{"formula": "Sc4BCl6", "sg": "Pbam", "case": "r2SCAN structure, axes c < a < b", "xc": "r2SCAN + Boltzmann transport with a constant mean free path", "remark": "not checked against measurements", "orbital contribution to the transverse MR ratio (3-axis avg., B·λ = 100 T·nm) [%]": 0.30, "orbital contribution to the transverse MR ratio (3-axis avg., B·λ = 1000 T·nm) [%]": 19, "longitudinal orbital MR ratio [ρ(B) − ρ(0)]/ρ(0) at Bℓ = 100 T nm, three-axis mean [%]": 0.16, "longitudinal orbital MR ratio [ρ(B) − ρ(0)]/ρ(0) at Bℓ = 1000 T nm, three-axis mean [%]": 5.5}
{"formula": "Na3Hg2", "sg": "P42/mnm", "case": "r2SCAN structure", "xc": "LAK + Boltzmann transport with a constant mean free path", "remark": "not checked against measurements", "orbital contribution to the transverse MR ratio (3-axis avg., B·λ = 100 T·nm) [%]": 5.5, "orbital contribution to the transverse MR ratio (3-axis avg., B·λ = 1000 T·nm) [%]": 95, "longitudinal orbital MR ratio [ρ(B) − ρ(0)]/ρ(0) at Bℓ = 100 T nm, three-axis mean [%]": 3.0, "longitudinal orbital MR ratio [ρ(B) − ρ(0)]/ρ(0) at Bℓ = 1000 T nm, three-axis mean [%]": 35}